DFT results

formula; symmetry; system; functional; remark; result
a-SiO2 (4.1 OH/nm²); -; "reaction O-H* + MoCl5 → O-MoCl4* + HCl at a full inhibitor layer of 2,2,6,6-tetramethyl-3,5-heptanedione (enol) (bound by Hthd + OH* → C11H19O2* + H2O; 1.4 per nm²), less one molecule per cell,, lateral cell area: 1.45 nm²"; rev-vdW-DF2//r2SCAN+rVV10; "not checked against measurements; from a constrained structure, not a true saddle; one patch of a glass that a learned potential made; the products lie above the transition state; the slab has a lower form"; "ΔE‡ relative to the separated reactants -0.63 eV; shift of the transition-state energy by the inhibitor, inhibited less uninhibited surface, each at its best site -0.32 eV"
HfCl4 on GaN(10-10) (F on every top Ga, H on every top N, one each); -; coverage 1.01 × 10¹⁴ cm⁻², molecular state; HSE06-D3//r2SCAN+rVV10; "not checked against measurements; at best metastable, as a reacted form is lower in r2SCAN+rVV10"; ΔE_ads (negative means binding) -1.74 eV
amorphous phase of In-Ga-Zn-O with 3:1:2 cation stoichiometry; -; metal atom (of those within 4 Å) whose 1s level changes most at interstitial H (charge +1); HSE06 ΔSCF on r2SCAN geometries; "not checked against measurements; a learned potential made the glass; some sites include a lasting rearrangement of the glass"; dispersion (1 s.d.) of zinc 2p core-level shifts among the 6 such sites occupied by zinc 0.44 eV
near-interfacial V_O defect with one S atom added, a-HfO2 on a-In3GaZn2O8; -; within non-crystalline HfO2, 0.1 Å from interface no. 1; HISS; "one site in one model; a lower structure may be missing; includes a wider rearrangement of the stack; not checked against measurements"; "Eb(S) at constant q = +2 (vs. free S atom, Eb > 0 means bound) 1.06 eV; binding energy with respect to atomic S (positive = exothermic binding) at EF = EV of amorphous In3GaZn2O8 5.00 eV; dissociation energy for release of a free S atom, EF at midgap of a-In3GaZn2O8 1.82 eV"
one Ru atom on defect-free freestanding single-layer GaSe; -; -; RPBE on r2SCAN+rVV10 geometries; "not checked against measurements; a trap on the path costs more to leave"; through-sheet diffusion barrier from where the atom lands 0.20 eV
low-density a-InGaZnO4 model with ρ = 5.24 g·cm⁻³; -; "In atom (bonded to 6 O; 2.69 Å from the defect) at an O vacancy (charge +2; the missing O was bonded to 1 In and 2 Ga; nearest metals Ga at 1.9 Å, Ga at 2.2 Å, In at 2.7 Å, Ga at 3.2 Å and Zn at 3.5 Å)"; r2SCAN; "not checked against measurements; a learned potential made the glass; without the cell's charged background, about 0.2 eV higher per unit of positive charge; with the core hole its sign may differ"; "initial-state chemical shift of the In 1s binding energy from its mean in the defect-free film 0.62 eV; change in the atom's initial-state In 1s binding energy on introducing the defect 0.13 eV"
the gas-phase protolysis Pt(CH3)2(cod) + CH3OH → Pt(CH3O)(CH3)(cod) + CH4; -; cod: 1,5-cyclooctadiene; r2SCAN-D4//ωB97X-D3(BJ); the same calculation in ωB97M-V missed its lab check on transition metals' reaction enthalpies; enthalpy of reaction at 298 K -41.3 kJ mol⁻¹
Si(111) with one F bonded to every outermost Si atom; -; etch step (*Si)3Si• + IF5(g) → (*Si)3SiF + IF4(g) (the dangling bond taking F from IF5), lateral cell area of 1.15 nm²; HSE06-D3(BJ)//r2SCAN+rVV10 with a CCSD(T) cluster correction; "this method missed its lab check on barriers; semilocal DFT tends to lower or remove radicals' barriers"; "ΔE‡ relative to the adsorbed state 0.38 eV; saddle-point energy relative to the separated reactants 0.05 eV; barrier for the reverse step, starting from the adsorbed products 1.83 eV; highest overall barrier between any state and a later state, with the desorption step counted 0.38 eV"
adlayer of NO on Si-terminated IrSi(011) (axes b < a < c); -; simulation cell of 1.57 nm² in the surface plane; rev-vdW-DF2; the surface itself rearranges; "WF at 6.4 per nm² 6.21 eV; Bader net charge per adsorbed species (mean) at 6.4/nm² -1.32 e; WF at 7.6 per nm² 6.29 eV; Bader net charge per adsorbed species (mean) at 7.6/nm² -1.26 e"
a-Si3N4 with an areal density of 4.3 per nm² for NH2 and 4.3 per nm² for NH; -; "reaction N-H* + RuCpEt(CO)2 → N-RuEt(CO)2* + CpH (RuCpEt(CO)2 = dicarbonyl(cyclopentadienyl)(ethyl)ruthenium) at a full inhibitor layer of acetic acid (bound by AcOH + NH2* → C2H3O2* + NH3; 4.3 per nm²), 1.16 nm² supercell, gas pressure 10 Pa"; transition-state theory on optB88-vdW//r2SCAN+rVV10; "not checked against measurements; its edge-sharing tetrahedra may be unusually reactive; one patch of a glass that a learned potential made; the slab has a lower form; with estimated vibrations"; log10 of the surface reaction rate constant relative to the adsorbed state, k in s⁻¹, T = 250 °C -13.6
alpha-Al2O3; -; C_O, charge +1, spin 1/2, about C1 symmetry, nucleus: C with 1 O at 1.56 Å and 3 Al at 1.94 to 2.06 Å, part of the defect and with the most spin; r2SCAN on HSE06 geometries; "this charge is never the stable one; in a test radical the isotropic part was over 25% off the all-electron value"; "carbon-13 contact hyperfine coupling 121 MHz; ¹³C anisotropic hyperfine parameter b (A∥ = a + 2b) 72.0 MHz"
monoclinic HfO2; P2_1/c, monoclinic; F_i, spin state with total moment 2 μB for defect charge +1 and 1 μB for defect charge 0, metastable form of the defect at charge +1; HSE06; the same atoms are lower as another defect; "configuration coordinate displacement ΔQ for the +1/0 transition 3.36 amu^½ Å; maximum atomic displacement between charge states +1 and 0 0.15 Å"